Simulation summary

1. trigonal ordered K₁.₅Na₀.₅O (P3̄m1): HSE ΔE_mix vs. P3̄m1 Na₂O and P3̄m1 K₂O 8.943 meV per atom